Computed values

- Ru2As (Pnma), compare: mixture: DFT (LDA) volume in LDA 13.43 Å³ per atom, formation energy in LDA -0.082 eV per atom